DFT results

When a surface Mo atom (bonded to 2 O and 10 Mo, and to C of the adsorbate; 1.1 Å below the adsorbate-free surface's top heavy atom) beside the adsorbed product of the step InMe3 → InMe2* + Me* on p(2×1)-O/Mo(110) (0.5 ML, threefold hollow) (coverage 0.89 per nm²) is calculated with PBEsol ΔSCF on r2SCAN+rVV10 geometries (remark: its lab check passed, but had no case like this; the product may have lower forms), the E_B(Mo 3d5/2) (E_F = 0, calibrated to one experimental line) is 228.31 eV and the Mo 3d5/2 CLS relative to the substrate component is 0.42 eV.